Simulation summary

* an O vacancy in amorphous In-Ga-Zn oxide (In:Ga:Zn = 2:1:2), 161-atom sample no. 5: r²SCAN (remark: a learned potential made the glass; not checked against measurements; corrected for the glass's own relaxation) migration energy for long-range transport measured from the global-minimum site, charge state +2 1.52 eV
* O vacancy with added N near the interface of orthorhombic Hf0.5Zr0.5O2(100) on amorphous SiO2, 0.7 Å beyond interface 1, inside orthorhombic Hf0.5Zr0.5O2: HISS (remark: one site in one model; a metastable level in HSE06; includes a wider rearrangement of the stack; the same calculation in HSE06 missed its lab check) thermodynamic transition level (+3/+2) with respect to the valence band maximum of orthorhombic Hf0.5Zr0.5O2 3.00 eV, thermodynamic transition level (+2/+1) with respect to the valence band maximum of orthorhombic Hf0.5Zr0.5O2 3.00 eV, thermodynamic transition level (+1/0) with respect to the valence band maximum of orthorhombic Hf0.5Zr0.5O2 3.47 eV
* pre-reactive complex for gas-phase ligand exchange between IrF6 and BCl3 to form IrClF5 and BCl2F, quartet state: ωB97X-D3(BJ) boron–fluorine distance for the bond that the reaction forms 1.42 Å, Mayer bond order for the boron–fluorine bond established in the course of the reaction 0.85
* pristine Cu(111), reaction [C2H3O2]* + HfCp2Cl2 → Cl* + [C2H3O2]Hf(C5H5)2Cl* (HfCp2Cl2 = dichlorobis(cyclopentadienyl)hafnium) at a full inhibitor layer of acetic acid (bound by AcOH → C2H3O2* + ½ H2; 6.7 per nm²), less one molecule per cell,, in-plane cell area 1.48 nm², pressure of the gas 10 Pa: transition-state theory on r2SCAN+rVV10 (remark: not checked against measurements; with estimated vibrations) log10 of net reaction events per site per second at 150 °C, disregarding competing reactions -7.3, log10 of net reaction events per site per second at 250 °C, disregarding competing reactions -6.2, log10 of net reaction events per site per second at 350 °C, disregarding competing reactions -5.4